Task: estimate the HSE06 + SOC result for the junction between In0.25Al0.4375Ga0.3125N and GaN, (0001) orientation, at the in-plane lattice constant of GaN.
Answer: calculated second layer's gap 3.223 eV